Calculated properties

YMoC2 (space group P63/mmc) by PET-MAD-S 1.6 (machine-learned potential) -> elastic stiffness coefficient c44 149.6 GPa, ν_H 0.233, polycrystalline P-wave velocity 7.537 km s⁻¹, v_t (polycrystal) 4.447 km s⁻¹, elastic Debye temperature θ_D 632.5 K
FePt4 (space group I4/m) by EAM (force field) -> elastic stiffness coefficient c44 98.99 GPa, ν_H 0.379, polycrystalline P-wave velocity 4.404 km s⁻¹, v_t (polycrystal) 1.944 km s⁻¹, elastic Debye temperature θ_D 270.4 K
BaPdZnAl (space group R3m) by PET-OMat-S (machine-learned potential) -> elastic stiffness coefficient c44 8.94 GPa, ν_H 0.350, polycrystalline P-wave velocity 3.523 km s⁻¹, v_t (polycrystal) 1.691 km s⁻¹, elastic Debye temperature θ_D 192.9 K
Y2AgGa (space group P4/mmm) by MACE-MPA-0 (machine-learned potential) -> elastic stiffness coefficient c44 38.08 GPa, ν_H 0.303, polycrystalline P-wave velocity 4.147 km s⁻¹, v_t (polycrystal) 2.205 km s⁻¹, elastic Debye temperature θ_D 255.6 K